Simulation summary

Within r2SCAN, from the optical spectrum, PdBe$_2$ [P6$_3$/mmc] is found to have a free-carrier plasma energy of 5.40 eV.
YSiS [P3m1] (wavelength: 633, thickness: 10) was studied in PBEsol, from the optical spectrum, where its free-carrier plasma energy equals 3.17 eV.
Cu$_{64}$O [Amm2] was studied in r2SCAN, from the optical spectrum, where its free-carrier plasma energy equals 4.43 eV.
Cu$_{22}$OTe$_{16}$ [Cm] (wavelength: 633, thickness: 10) was studied in r2SCAN, from the optical spectrum, where its free-carrier plasma energy equals 2.00 eV.
Within r2SCAN, from the optical spectrum, K3Ge [P1] (wavelength: 555, thickness: 200) is found to have a free-carrier plasma energy of 1.71 eV.
rock salt thulium monosulfide was studied in r2SCAN+rVV10, from the optical spectrum, where its free-carrier plasma energy equals 7.37 eV.
Within r2SCAN, from the optical spectrum, KBa$_3$Ca$_{12}$Nb$_{16}$O$_{48}$ [Fm$\bar{3}$] (wavelength: 633, thickness: 10) is found to have a free-carrier plasma energy of 4.01 eV.
Ti$_3$Nb$_3$W$_2$O$_{16}$ [C2] was studied in r2SCAN, from the optical spectrum, where its free-carrier plasma energy equals 1.85 eV.